Simulation summary

- orthorhombic Al5Sb3Te3 (space group Pmm2): r²SCAN+rVV10 bulk modulus K 41 GPa
- orthorhombic NiPt3O6 (nickel platinum oxide) (space group Pbam): r²SCAN+U bulk modulus K 223 GPa
- Hf3AlC2 MAX phase (space group P6_3/mmc): DFT (r2SCAN) bulk modulus K 165 GPa
- rhombohedral CuCrF6 (copper chromium fluoride) (space group R-3): r²SCAN+U bulk modulus K 57 GPa
- orthorhombic Sc2InO (scandium indium oxide) (space group Cmcm): DFT (r2SCAN) bulk modulus K 99 GPa
- trigonal Al2V4O9 (aluminum vanadium oxide) (space group P-3c1): DFT (r2SCAN) bulk modulus K 228 GPa
- tetragonal Ca-Ag-Au compound CaAg2Au4 (space group I4/mmm): DFT (r2SCAN) bulk modulus K 102 GPa
- ScZr2In (space group I4/mmm): DFT (r2SCAN) bulk modulus K 87 GPa
- monoclinic La2Ni2O5 (lanthanum nickel oxide) (space group C2/c): r²SCAN+U bulk modulus K 136 GPa
- tetragonal BaCo2P2 (barium cobalt phosphide) (space group I4/mmm): r²SCAN+rVV10 bulk modulus K 93 GPa
- tetragonal Ba5O4 (barium oxide) (space group I4/m): DFT (r2SCAN) bulk modulus K 50 GPa
- ε-Ag2V4O11 (space group C2/m): r²SCAN+rVV10 bulk modulus K 92 GPa
- cubic ZnAl5O8 (zinc aluminum oxide) (space group F-43m): DFT (r2SCAN) bulk modulus K 202 GPa
- hexagonal SrCu3Si2 (strontium copper silicide) (space group P6/mmm): DFT (r2SCAN) bulk modulus K 94 GPa
- monoclinic CaAlF5 (calcium aluminum fluoride) (space group P2_1/c): DFT (r2SCAN) bulk modulus K 69 GPa
- tetragonal ErNi2Si2 (erbium nickel silicide) (space group I4/mmm): DFT (r2SCAN) bulk modulus K 151 GPa